Simulation summary

## ThUSi (space group #129)
the learned potential PET-OMATPES results
height above the crystal of the lowest other structure found, in a learned potential at its own relaxed structures: -26 meV per atom

## Ba2Pd2As (space group Immm)
the learned potential PET-MAD results
height above the crystal of the lowest other structure found, in a learned potential at its own relaxed structures: -11 meV per atom